1. (211) cubic Ge7Ru3 surface (space group Im-3m, no. 229): r²SCAN γ_surf 1.2 J/m^2
2. Ti6MnGe (space group P21/m): r²SCAN (remark: the magnetic order is undecided) max. atomic moment 3.38 μB, J_s 0.15 T, absolute value of the spin polarization at E_F 25 %, energy by which FM order is favored over the best competing order 2 meV per magnetic atom